Calculated properties

Calculations on NiAgCu3Al2 (space group Cm) with AM05 (remark: doubtful: it includes the strain energy of another functional's geometry) yield an energy of mixing from Ag2Cu3Al2 and Ni2Cu3Al2 in the C2/m structure of 16.44 meV/atom.